zircon-type ScPO4 in I41/amd, electrons | r²SCAN+SOC | thermoelectric power at 900 K and a carrier density of 1e+18 cm⁻³: -883 μV K⁻¹ | thermoelectric power at 900 K and a carrier density of 1e+19 cm⁻³: -685 μV K⁻¹ | thermoelectric power at 900 K and a carrier density of 1e+20 cm⁻³: -486 μV K⁻¹ | thermoelectric power at 900 K and a carrier density of 1e+21 cm⁻³: -286 μV K⁻¹